First-principles data

Formula  Symmetry  System  Theory  Result
stannite Cu2ZnSiTe4  I-42m  +2.4% biaxial strain in the (100) plane  PET-OMat-S+D3(BJ) (machine-learned potential)  strain energy 6.169 meV atom⁻¹; half-trace of the in-plane stress tensor (compression negative) 1.580 GPa
delafossite InAgO2  R-3m, No. 166  uniaxial strain ∥ [11-20]: -3%, transverse dimensions constant  rSCAN  strain energy 8.518 meV atom⁻¹; σ (uniaxial, tension positive) -5.937 GPa